DFT results

Q: What does BEEF-vdW on rev-vdW-DF2 geometries give for an ordered monolayer of the thiol C6HF5S (R-SH → RS* + H*, R = pentafluorophenyl, H* on a surface anion) on bare monoclinic HfO$_2$(001) substrate (Γ = 1.9 molecules nm⁻², 1/cell) (remark: this kind of calculation missed its lab check; such changes were mostly too negative; the surface may rebuild to a lower form; the reference surface relaxed to a lower form)?
A: The change in work function on coating (the step in the vacuum level, with no band bending) is 0.49 eV.

Task: estimate the rev-vdW-DF2 result for an ordered monolayer of the phosphonic acid C6H7O3P (R-PO(OH)2 → RPO3H* + ½ H2, R = phenyl) on clean Al(111) single-crystal surface (Γ = 3.63 molecules nm⁻², 1/cell) (remark: this kind of calculation missed its lab check; such changes were mostly too negative; a thicker slab binds a little more weakly).
Answer: change in work function on coating -1.77 eV

Task: estimate the optB88-vdW on rev-vdW-DF2 geometries result for an ordered monolayer of the silanetriol C7H10O3Si (O-H* + R-Si(OH)3 → O-Si(OH)2R* + H2O, R = benzyl) on hydroxylated (0001) surface of α-quartz SiO$_2$ (geminal silanols, 9.7 OH/nm²) (Γ = 3.25 molecules nm⁻², 2/cell) (remark: this kind of calculation missed its lab check; such changes were mostly too negative; the silanes aren't cross-linked).
Answer: change in work function on coating (the step in the vacuum level, with no band bending) -0.63 eV

Q: What does r²SCAN+rVV10 on rev-vdW-DF2 geometries give for an ordered monolayer of the amine C4H11N (R-NH2 → RNH2*, R = butyl) on bare ZrN(100) (3.18 molecules per nm², 1 per cell) (remark: this kind of calculation missed its lab check; such changes were mostly too negative)?
A: The change in work function on coating is -1.24 eV.

Q: What does BEEF-vdW on rev-vdW-DF2 geometries give for an ordered monolayer of the carboxylic acid C7HF5O2 (R-COOH → RCOO* + ½ H2, R = pentafluorophenyl) on bare Au(111) (3.43 molecules per nm², 2 per cell) (remark: this kind of calculation missed its lab check; such changes were mostly too negative; without the herringbone reconstruction)?
A: The change in work function on coating is 1.09 eV.

Q: What does BEEF-vdW on rev-vdW-DF2 geometries give for an ordered monolayer of the alcohol C18H38O (R-OH → RO* + ½ H2, R = octadecyl) on bare TiN(100) (3.74 molecules per nm², 1 per cell) (remark: this kind of calculation missed its lab check; such changes were mostly too negative)?
A: The change in work function on coating is 0.11 eV.

Q: What does r²SCAN+rVV10 on rev-vdW-DF2 geometries give for an ordered monolayer of the carboxylic acid C13H26O2 (R-COOH → RCOO* + ½ H2, R = dodecyl) on bare WC(0001), ending in W (Γ = 5.47 molecules nm⁻², 2/cell) (remark: this kind of calculation missed its lab check; such changes were mostly too negative; a carboxylate has bent over, and binds through its carbon too)?
A: The change in work function on coating is -1.42 eV.

Task: estimate the r²SCAN+rVV10 on rev-vdW-DF2 geometries result for an ordered monolayer of the carboxylic acid C5H10O2 (R-COOH → RCOO* + ½ H2, R = butyl) on bare CoSi2(111), ending in a Si-Co-Si trilayer (Γ = 5.47 molecules nm⁻², 2/cell) (remark: this kind of calculation missed its lab check; such changes were mostly too negative; includes a rearrangement of the surface).
Answer: change in work function on coating -3.37 eV

Q: What does BEEF-vdW on rev-vdW-DF2 geometries give for an ordered monolayer of the alkyne C6H10 (R-C≡CH → RCC* + ½ H2, R = butyl) on pristine (110) face of RuAl (Γ = 5.32 molecules nm⁻², 2/cell) (remark: this kind of calculation missed its lab check; r2SCAN+rVV10's magnetism here may be an artefact; such changes were mostly too negative)?
A: The change in work function on coating is -1.19 eV.

Q: What does BEEF-vdW on rev-vdW-DF2 geometries give for an ordered monolayer of the phosphonic acid C11H23O3P (R-PO(OH)2 → RPO3H* + H*, R = undec-10-enyl, H* on a surface anion) on rutile TiO$_2$, clean (110) surface (Γ = 2.61 molecules nm⁻², 1/cell) (remark: this kind of calculation missed its lab check; sensitive to the slab's thickness; such changes were mostly too negative)?
A: The change in work function on coating (the step in the vacuum level, with no band bending) is -0.95 eV.

Task: estimate the r²SCAN+rVV10 on rev-vdW-DF2 geometries result for an ordered monolayer of the sulfonic acid C10H5F17O3S (R-SO3H → RSO3* + H*, R = 1H,1H,2H,2H-perfluorodecyl, H* on a surface anion) on bare monoclinic ZrO$_2$(-111) substrate (Γ = 3.38 molecules nm⁻², 3/cell) (remark: this kind of calculation missed its lab check; such changes were mostly too negative).
Answer: change in work function on coating (the step in the vacuum level, with no band bending) 0.73 eV

Q: What does r²SCAN+rVV10 on rev-vdW-DF2 geometries give for an ordered monolayer of the phosphonic acid C4H11O3P (R-PO(OH)2 → RPO3H* + ½ H2, R = butyl) on bare Rh(111) (4.6 molecules per nm², 2 per cell) (remark: this kind of calculation missed its lab check; such changes were mostly too negative)?
A: The change in work function on coating is -1.47 eV.

Q: What does BEEF-vdW on rev-vdW-DF2 geometries give for an ordered monolayer of the carboxylic acid C3H6O2 (R-COOH → RCOO* + ½ H2, R = ethyl) on clean Ni(111) single-crystal surface (Γ = 5.5 molecules nm⁻², 2/cell) (remark: this kind of calculation missed its lab check; such changes were mostly too negative)?
A: The change in work function on coating is -1.30 eV.

Q: What does BEEF-vdW on rev-vdW-DF2 geometries give for an ordered monolayer of the amine C8H19N (R-NH2 → RNH2*, R = octyl) on pristine (0001) surface of hexagonal La$_2$O$_3$ (Γ = 3.74 molecules nm⁻², 2/cell) (remark: this kind of calculation missed its lab check; such changes were mostly too negative)?
A: The change in work function on coating (the step in the vacuum level, with no band bending) is -1.15 eV.

Q: What does BEEF-vdW on rev-vdW-DF2 geometries give for an ordered monolayer of the phosphonic acid C18H39O3P (R-PO(OH)2 → RPO3H* + ½ H2, R = octadecyl) on bare Pd(111) (4.36 molecules per nm², 2 per cell) (remark: this kind of calculation missed its lab check; r2SCAN+rVV10's magnetism here may be an artefact; such changes were mostly too negative; without spin, though the layer may be magnetic)?
A: The change in work function on coating is -1.32 eV.

Task: estimate the rev-vdW-DF2 result for an ordered monolayer of the sulfonic acid C18H38O3S (R-SO3H → RSO3* + H*, R = octadecyl, H* on a surface anion) on bare MgO(100) (4.55 molecules per nm², 2 per cell) (remark: this kind of calculation missed its lab check; such changes were mostly too negative).
Answer: change in work function on coating (the step in the vacuum level, with no band bending) 1.28 eV